Formula; System; Functional; Remark; Result
reaction CuI* + H* → Cu* + HI* on Al-terminated θ-CuAl2(001); -; optB88-vdW//rev-vdW-DF2; "this method puts whole depositions too far uphill; the surface itself rearranges"; ΔrE for separately adsorbed species 1.74 eV
methylated a-SiO2 (SiOCH model) with 2.8 Si-CH3 and 1.4 OH per nm²; tricarbonyl(trimethylenemethane)ruthenium adsorbed, 1.45 nm² cell, gas at 10 Pa; transition-state theory on HSE06-D3(BJ)//r2SCAN+rVV10; "not checked against measurements; one patch of a glass that a learned potential made; the slab may have a lower form"; log10(equilibrium coverage) of the molecularly adsorbed species at 250 °C, as a fraction of sites and with reactions neglected -7.6
Cl_O in amorphous In-Zn oxide (In:Zn = 1:5); at an O site originally bonded to Zn at 1.96 Å, Zn at 1.99 Å, Zn at 2.01 Å, Zn at 2.09 Å; HSE06; "a learned potential made the glass; not checked against measurements; one site in one model; the ion has left its site, so it's more like an interstitial near a neutral vacancy; includes a lasting rearrangement of the glass"; E_CBM - E(+1/-1) -1.04 eV
amorphous InGaZnO4; "O atom (bonded to 1 In and 3 Zn; 2.63 Å from the defect) at interstitial H (charge -1; as H on metal; nearest metals In at 1.9 Å, Zn at 2.1 Å, Ga at 2.1 Å, Zn at 2.3 Å and In at 3.1 Å)"; HSE06 on r2SCAN geometries; "such values missed their lab check; a learned potential made the glass; usually not the lowest form at this charge"; C_Q(¹⁷O) -2.50 MHz
[CeCl(OH)(H2O)6]²⁺ in aqueous solution; dodecahedral, singlet; ωB97M-V/SMD//B3LYP-D4 with no outer waters; -; "Ce partial atomic charge (IAO) 1.32 e; Knizia IAO charge on the ligated Cl atom -0.44 e; IAO group charge averaged over the water ligands 0.21 e; IAO partial charge of the OH ligand -0.15 e; IAO charge on the most positive H 0.438 e"
Mg solute at the Σ7(21-30)[0001] STGB in hcp Ru; substituting for Ru 2.3 Å from the boundary plane, one solute atom per 0.61 nm²; r²SCAN; this method missed its lab check; impurity segregation energy with respect to the substitutional position in bulk Ru (negative = attractive) -0.59 eV
gaseous NHBr; name: bromohydridonitrogen; r2SCAN-D4//ωB97X-D3(BJ); not checked against measurements; "IE_v 10.40 eV; VEA 1.04 eV; adiabatic electron affinity EA_ad (anion fragments into a weakly bound complex) 1.51 eV; VDE (fragmented anion, loosely held together) 3.78 eV"
diffusion of the Al self-interstitial along the Σ5 (310)[001] symmetric tilt grain boundary in L12 Al3Sc; -; PBEsol; not checked against measurements; defect segregation energy with respect to bulk Al3Sc (negative = bound) -2.41 eV